{"compound": "a free-standing (101) film of 6 cation layers cut from tetragonal (P42/nmc) HfO2", "system": "indexed on a 3.6 × 3.6 × 5.2 Å cell, with 2 H2O taken up on each face, doped with 2 La for Hf and 1 O vacancy per 45 Å² cell, dopants in the second cation layer at the face with the lower vacuum level before doping", "method": "PBEsol on r²SCAN+rVV10 geometries", "remark": "not checked against measurements", "La dissolution energy from hexagonal-phase La2O3, with monoclinic HfO2 as by-product [eV per La]": -0.148}
{"compound": "free-standing slab model of the anatase (I41/amd) TiO2 (101) surface containing 6 cation layers", "system": "2×1 lateral cell (39 Å²), no adsorbates, 1 substitutional La at Ti sites and 1 H_i, dopants in the subsurface cation layer", "method": "r²SCAN on r²SCAN+rVV10 geometries", "remark": "not checked against measurements", "solution energy (taking up hexagonal La2O3 and H2O and giving off rutile TiO2) [eV per La]": 1.297, "doping-induced change in the vacuum level difference (dopant-side surface minus opposite surface) [eV]": -0.18}